HSE06 on r2SCAN+rVV10 geometries gives an unsupported (110) nanosheet comprising 8 cationic layers of m-Hf0.5Zr0.5O2 (P21/c) (Hf and Zr in alternate planes, with 3 × (O replaced by NH) on each face per 38 Å² cell) (remark: this method missed its lab check; sensitive to the arrangement of H; the k-mesh can miss a band edge) a mean bulk-based ionization potential (IP) of the top and bottom surfaces of 6.00 eV.
r2SCAN+rVV10 gives a substrate-free HfO2 film with a thickness of 8 cation layers, cut parallel to the (011) plane of the polar Pca21 crystal (polar axis c, with 1 × (NH2⁻ added on the positive face and H⁺ added on the negative face) per 37 Å² cell) (remark: the same calculation in HSE06 missed its lab check; sensitive to the arrangement of H; the k-mesh can miss a band edge) an ionization energy (IE) from the bulk VBM at the face with positive polarization charge of 7.16 eV and an IE from the bulk valence band edge (P⁻ face) of 6.19 eV.
r2SCAN+rVV10 gives a slab model of the tetragonal ZrO2 (110) surface (P42/nmc, free-standing, 6 cation layers) (indexed on a 3.6 × 3.6 × 5.2 Å cell, with 2 × (O replaced by 2 F) on each face per 26 Å² cell) (remark: the same calculation in HSE06 missed its lab check; it may have no barrier to the lower form; only metastable; the k-mesh can miss a band edge) an E_vac − E_VBM(bulk) on the side with the higher vacuum level of 8.30 eV and an ionisation potential from the bulk valence band maximum at the lower-vacuum-level face of 8.18 eV.